Task: estimate the r2SCAN+U result for NdCrTeO6 (space group P-31c, trigonal).
Answer: volume 13.1 Å³ per atom

Q: What does DFT (r2SCAN) give for Sn5S6 (space group P-1, triclinic)?
A: The energy of formation is -0.44 eV per atom.

Task: estimate the r2SCAN+rVV10 result for Cu2InGaS4 (space group I-4, tetragonal).
Answer: energy of formation -0.67 eV per atom

Task: estimate the DFT (r2SCAN) result for Ti6SiN4 (space group Cmcm, orthorhombic).
Answer: bulk modulus 222 GPa

Task: estimate the DFT (r2SCAN) result for a ScHf4NbSi4(012) slab (space group Pm, monoclinic).
Answer: surface energy 2.06 J/m²

Task: estimate the DFT (r2SCAN) result for ZrNbCu (space group P4/nmm, tetragonal).
Answer: energy of formation -0.08 eV per atom

Q: What does DFT (r2SCAN) give for Pd4InAs3 (space group Imm2, orthorhombic)?
A: The density is 8.93 g/cm³, the cohesive energy is 3.81 eV/atom and the states at Fermi level is 0.372 per eV per atom.

Task: estimate the DFT (r2SCAN) result for a (100)-oriented surface of strontium yttrium tantalate (Sr2YTaO6) (space group I4/m, tetragonal).
Answer: surface energy 1.24 J/m²

Task: estimate the DFT (r2SCAN) result for Mo6Co7 μ phase.
Answer: density 9.84 g/cm³, energy above competing phases 82 meV/atom, cohesive energy 5.04 eV/atom and states at Fermi level 0.86 per eV per atom

Q: What does DFT (r2SCAN) give for the (101) surface of MnFeB (space group C2/m)?
A: The work function is 3.95 eV.

Task: estimate the r2SCAN+rVV10 result for RbKS2 (space group P-62m).
Answer: net moment 0.00 μB per atom

Task: estimate the r2SCANh result for NaCl-type barium oxide.
Answer: net moment 0.00 μB per atom